Simulation summary

* gaseous MoCl(NMe2)⁺, quartet, cation of: chloro(dimethylamido)molybdenum: ωB97X-D3(BJ) Mo Hirshfeld charge 0.79 e, Cl Hirshfeld charge -0.11 e, q_Hirshfeld(NMe2) 0.32 e, Hirshfeld spin population ρ_spin(Mo) 2.91, Hirshfeld spin population ρ_spin(Cl) 0.13, spin population (Hirshfeld) on N(CH3)2 -0.03
* bare TiN(100) vs. amorphous SiO₂ (4.1 OH nm⁻²), initial uptake of bis(cyclopentadienyl)ruthenium after the inhibitor 3-hexyne (100 Pa; a full layer wherever it stays), p_precursor = 10 Pa: transition-state theory on r²SCAN+rVV10 (no better than guessing on published processes) (remark: this method missed its lab check on sticking probabilities; first steps on ideal surfaces, not a film's selectivity; one patch of a glass that a learned potential made; the slab has a lower form; this approach missed its lab check on selectivity; uptake on TiN(100) is rough) log10 of the uptake rate ratio, TiN(100) versus SiO₂, 150 °C -11.2, log10 of the uptake rate ratio, TiN(100) versus SiO₂, 250 °C -9.9, log10 of the uptake rate ratio, TiN(100) versus SiO₂, 350 °C -8.9